MACE-MPA-0 (machine-learned potential) gives NaGeNO in Pmmn a mean atomic volume of 11.0 Å³ per atom.
LDA predicts that monoclinic InAgRbF₆ in C2, no. 5 has a mean atomic volume of 17.6 Å³ per atom.
rigid-ion Morse (force field) predicts that tetragonal ZnMg₂O₃ in I4/mmm, no. 139 (uniaxial [001] strain of -0.8%) has a mean atomic volume of 9.3 Å³ per atom.
HISS gives orthorhombic Ga₆ScHf₂La₃ in Cmmm, no. 65 a mean atomic volume of 22.3 Å³ per atom.